rSCAN predicts that SbSO (space group I4/mmm) (on the lattice of BiSO) has a calculated bandgap energy of 0.00 eV. DFT-PBEsol predicts that Cr$_2$Co$_2$C (space group R-3m) has a formation energy per atom of 0.08 eV/atom. DFT (r2SCAN) predicts that Ta$_3$Y$_2$S$_6$ (space group R32) has a mean atomic volume of 18.9 Å^3/atom. PBEsol+D3(BJ) gives Mg$_2$Al$_2$Se$_5$ (space group P-3m1) (at 2 GPa) an average electron effective mass of 0.18 m_0. DFT (r2SCAN) gives Ti5Mo4Fe (space group P4/mmm) a mean atomic volume of 15.2 Å^3/atom. WC gives Fe$_5$Si (space group P-3m1) (+0.5% biaxial strain in the (0001) plane) a N(E) within ~0.2 eV of E$_F$ of 0.742 states/eV per atom, a degree of spin polarisation around E$_F$ of -22.63 %, a largest atomic spin magnetic moment of 2.374 μ_B, an E$_{strained}$ − E$_{unstrained}$ of 0.682 meV/atom and a mean biaxial stress (tension positive) of 2.315 GPa. DFT-PBEsol predicts that Sn$_2$BO$_3$Br (space group P321) has a formation energy per atom of -1.68 eV/atom. PBEsol+D3 predicts that K$_4$NaLiB$_2$P$_4$ (space group Cm) (at 3 GPa) has a mean atomic volume of 22.3 Å^3/atom. PET-OMat-S+D3(BJ) (machine-learned potential) predicts that C$_{10}$H$_4$Cl$_2$N$_4$Se$_4$ (space group P2$_1$/c) (remark: doubtful: it relaxed to a cell whose proportions differ from the given one's by over 8%; without LO-TO splitting) has a maximum zone-center phonon frequency (no LO-TO splitting) of 3117 cm-1. MS0 predicts that NbSn2S3Te2Se (space group Cm) (remark: doubtful) has a N(E) within ~0.2 eV of E$_F$ of 0.347 states/eV per atom. DFT (r2SCAN) predicts that Co$_2$Si$_3$ (space group P-4c2) has a N(E) within ~0.4 eV of E$_F$ of 0.595 states/eV per atom. hybrid DFT (HSE06) gives Na$_3$ClBr$_2$ (space group P-3m1) a bulk modulus B of 22 GPa.